Computed values

[PBEsol] Pa4Tc7Ge6 [Im-3m]: magnetic moment per atom = 0.00 μB per atom
[the study of adsorption in HSE06+D4 (starting from r²SCAN's structures)] chalcopyrite CuAlS2 [I-42d], (110) surface: H* adsorption energy ΔE_ads (hybrid DFT, HSE06+D4) = 0.86 eV
[r²SCAN+D4] RhMoTe4 [Pmn2_1]: B_0 = 39 GPa
[r2SCAN] BiGaSn2O8 [Immm]: magnetic moment per atom = 0.00 μB per atom
[r2SCAN] Ti2Pt3B6 [R-3m], (0001) facet: surface energy = 1.64 J m-2
[HSEsol] Mg8Zn3GaSe12 [P1]: magnetic moment per atom = 0.00 μB per atom
[r2SCAN] Ni3CoO6 [R3]: magnetic moment per atom = 0.30 μB per atom
[r²SCAN+rVV10] FeGa3 (iron trigallide) [P4_2/mnm], (111) facet: semi-local DFT electron affinity (EA) = 4.15 eV, ionisation potential from a semi-local functional = 4.73 eV